{"formula": "CuInS2(11-20) slab", "sg": "R3m", "case": "7.8 Å thick film", "xc": "PBEsol", "surface energy [J/m2]": 0.4}
{"formula": "CaYAuSn(110) slab", "sg": "F-43m", "case": "10.3 Å thick film", "xc": "r2SCAN", "remark": "doubtful", "density of states within about 0.2 eV of the Fermi level [states/eV per atom]": 0.251}